Calculated properties

1. monoclinic FeV$_{2}$Se$_{4}$ [Cm]: DFT (r2SCAN) 1D u$_{rms}$(Fe) at 298 K 0.104 Å, 1D u$_{rms}$(V) at 298 K 0.085 Å, 1D u$_{rms}$(Se) at 298 K 0.083 Å
2. CdBeS2 [P-4m2], at 300 K: DFT (r2SCAN) third- to second-order force ratio F$_{3}$/F$_{2}$ in percent at classical thermal displacements 18, Γ$_{4ph}$ as a percentage of Γ$_{total}$ for heat-carrying phonons 9, percentage of κ$_{lat}$ carried by phonon coherences 1
3. orthorhombic sodium yttrium borohydride (NaY(BH$_{4}$)$_{4}$) [C222$_{1}$]: DFT (r2SCAN) ε$_{∞}$ 2.33, optical index n 1.53, optical anisotropy Δn 0.009, reflectivity below the band gap 0.043, electronic polarizability 17.4 Å³ per formula unit, highest LO frequency of the IR-active modes 2586 1/cm
4. cubic perovskite rubidium magnesium fluoride [Pm-3m], p-type transport: HSE06 + SOC maximum power factor divided by relaxation time at 300 K 32 ×10¹⁰ W/(m K² s), maximum power factor divided by relaxation time at 600 K 51 ×10¹⁰ W/(m K² s), maximum power factor divided by relaxation time at 900 K 57 ×10¹⁰ W/(m K² s)
5. orthorhombic Zn$_{2}$InTaN$_{4}$ [Pmn2$_{1}$]: DFT (r2SCAN) maximum phonon wavenumber 823 1/cm, mean phonon frequency 354 1/cm, Debye temperature from the mean phonon frequency 679 K, width of the widest forbidden frequency range between phonon bands 146 1/cm, ZPVE 65.9 meV/atom, c$_{v}$ at 298 K 0.315 J/(g K)
6. B2AsP [I-42d], at 600 K: DFT (r2SCAN) lattice component of thermal conductivity (κ$_{l}$) 100 W m-1 K-1, isotopically pure lattice thermal conductivity 100 W m-1 K-1, lattice thermal conductivity κ$_{L}$ for 100 nm grains 30 W m-1 K-1, thermal diffusivity of the lattice 36 mm²/s, isochoric heat capacity Cv 2.87 MJ/(m³ K), heat-capacity-weighted anharmonic linewidth (% of frequency) 0.32
7. MgIn2VF6 [Fm-3m]: r2SCAN+U 1D u$_{rms}$(Mg) at 0 K 0.051 Å, 1D u$_{rms}$(In) at 0 K 0.054 Å, 1D u$_{rms}$(V) at 0 K 0.042 Å, 1D u$_{rms}$(F) at 0 K 0.072 Å
8. orthorhombic samarium chromite, 300 K: r2SCAN+U third- to second-order force ratio F$_{3}$/F$_{2}$ in percent at classical thermal displacements 14, Γ$_{4ph}$ as a percentage of Γ$_{total}$ for heat-carrying phonons 4, percentage of κ$_{lat}$ carried by phonon coherences 4
9. monoclinic ammonium trifluoroberyllate (NH$_{4}$BeF$_{3}$) [P2$_{1}$/c], free carriers (electrons): r2SCAN + SOC Seebeck coefficient at 900 K and a carrier concentration of 1e+18 cm⁻³ -574 μV/K, Seebeck coefficient at 900 K and a carrier concentration of 1e+19 cm⁻³ -376 μV/K, Seebeck coefficient at 900 K and a carrier concentration of 1e+20 cm⁻³ -188 μV/K
10. YbAgBi [P63mc], electrons: r2SCAN + SOC (remark: The undoped crystal's own electrons and holes change the coefficient by 10 μV/K or more up to 10²¹ per cm³ at 300 K, up to 10²¹ at 600 K and up to 10²¹ at 900 K, and the second set's often at heavier doping and lower temperature too. Those values hang on the overlap, and on giving electrons and holes the same relaxation time. r2SCAN can close a real gap) Seebeck coefficient at 600 K and a carrier concentration of 1e+18 cm⁻³ -77 μV/K, Seebeck coefficient at 600 K and a carrier concentration of 1e+19 cm⁻³ -77 μV/K, Seebeck coefficient at 600 K and a carrier concentration of 1e+20 cm⁻³ -76 μV/K, Seebeck coefficient at 600 K and a carrier concentration of 1e+21 cm⁻³ -68 μV/K
11. triclinic V$_{7}$S$_{8}$ [P-1]: DFT (r2SCAN) first-neighbor distance r(V–S) 2.41 Å
12. AlB2-type niobium diboride [P6/mmm], B 1s core level: hybrid DFT (HSE06) binding energy with respect to E$_{F}$ 188.83 eV